## 4H-silicon carbide (space group P63mc, no. 186), (Si(C) + Mg(Si)) complex, 4H, charge state +1, S = 1/2, hexagonal Si and quasi-cubic C sites, approximately Cs symmetry
r2SCAN on HSE06 geometries results
remark: this charge is never the stable one
summed spin population Σρ(C): 0.43 electrons
summed spin population Σρ(Mg): 0.00 electrons
summed spin population Σρ(Si): 0.57 electrons